Calculated properties

| compound | space group | case | functional | remark | formation energy [eV] |
|---|---|---|---|---|---|
| RhSi2Y2 | #12 | neutral Y-on-Rh antisite (Y_Rh), 30 atoms per supercell, pure elements as reference | TM | doubtful: it includes the strain energy of another functional's geometry | 2.68 |